Computed values

## In2(CN2)3 in R-3c, (02-21) surface
r2SCAN+rVV10 results
surface energy σ: 0.76 J/m2

## Cu2CdSnTe3Se in Cm, (021) surface
r²SCAN results
remark: may be polar
surface energy σ: 0.36 J/m2

## Sb5Se in Imm2, (130) surface
r2SCAN+rVV10 results
surface energy σ: 0.38 J/m2

## Fe2Co in Cmcm, (010) surface
r²SCAN results
surface energy σ: 2.67 J/m2

## CaSc2Se4 in P2/m, (110) surface
r²SCAN results
surface energy σ: 0.57 J/m2

## BaSr₃Ti₄O₁₂ in Pmm2, (021) face
r²SCAN results
surface energy σ: 1.20 J/m2

## VCr in Pm3̄m, (110) face, spin-restricted
r²SCAN results
surface energy σ: 3.17 J/m2

## Sc2CdGe2 in P4/mbm, (301) surface
r²SCAN results
surface energy σ: 1.19 J/m2